Within r²SCAN-D4//ωB97X-D3(BJ), the reaction CoOI2(g) + e⁻ → CoI2⁺(g) + O(g) + 2e⁻ (remark: not checked against measurements; a ground state's spin is unsure; an electronic state is unsure) is found to have a thermochemical threshold energy at 0 K of 11.34 eV. 1,3-diisopropyltriazene adsorbed on α-cristobalite SiO2(101) with 4.9 single silanols per nm² (non-dissociative adsorption, θ = 0.61 nm⁻²) was studied in r²SCAN+rVV10, where its shortest hydrogen bond (O-H···N, from the surface's H to the acceptor) equals 1.67 Å, its largest change in C-N bond length on adsorption equals 0.015 Å and its largest change in N-N bond length on adsorption equals 0.010 Å. the P21/c monoclinic phase of ZrO2 with Dy dopants at 6.25% of cation sites and charge-neutralizing O vacancies at 1.56% of sites (fully relaxed, single Zr30Dy2O63 SQS) was studied in LDA (remark: not checked against measurements), where its energy relative to the polar Pca21 phase equals -29.0 meV per formula unit. Within CCSD(T)//PBE0-D3(BJ), the gas-phase reaction Al(iPr-amd)I2 → Al(CH3)I2 + CH3CH(CH3)NC(CH3)NCHCH3 (iPr-amd: N,N'-diisopropylacetamidinate) (remark: not checked against measurements) is found to have a reaction enthalpy at 298 K of 288.8 kJ/mol. Within rev-vdW-DF2, the band of the antisymmetric Mo-O stretch of O bonded to three Mo (the higher in wavenumber of 2 such; 8 modes per cell) on Mo(110), with half a layer of O in threefold hollows (2×1) (1.1 nm² cell) is found to have a mean length of the stretching bonds of 2.052 Å. (dimethylamino)trimethylsilane adsorbed on a-Si3N4 with 4.3 NH2/nm² and 4.3 NH/nm² (1.16 nm² of surface per supercell) was studied in transition-state theory on HSE06-D3(BJ)//r²SCAN+rVV10 (remark: not checked against measurements; one patch of a glass that a learned potential made; the slab has a lower form), where its Arrhenius activation energy of molecular desorption (250 °C) equals 0.65 eV, its log10 of the rate constant of molecular desorption in s⁻¹ (150 °C) equals 10.0, its log10 of the rate constant of molecular desorption in s⁻¹ (250 °C) equals 11.5 and its log10 of the rate constant of molecular desorption in s⁻¹ (350 °C) equals 12.5. Within r2SCAN, a Zn atom (bonded to 4 O; to 5 O without the defect; 2.56 Å from the defect) at an O vacancy holding two H (charge +2; as one H on metal and a hydroxyl; the missing O was bonded to 3 In and 1 Zn; nearest metals In at 1.9 Å, In at 2.3 Å, Zn at 2.6 Å, In at 2.8 Å and In at 3.4 Å) in amorphous In-Ga-Zn oxide (In:Ga:Zn = 10:1:1) (remark: not checked against measurements; a learned potential made the glass; without the cell's charged background, about 0.2 eV higher per unit of positive charge; with the core hole its sign may differ) is found to have an initial-state Zn 1s binding-energy shift (relative to its element's mean in the defect-free film) of 0.59 eV and an initial-state Zn 1s binding-energy shift (relative to the same atom without the defect) of 0.62 eV. Within r²SCAN+rVV10//rev-vdW-DF2, breakdown of Al(C2H5)I already adsorbed on Al-terminated θ-CuAl2(001) into co-products AlI* and C2H5* (remark: this method puts whole depositions too far uphill) is found to have a reaction energy (each species adsorbed separately) of 0.27 eV.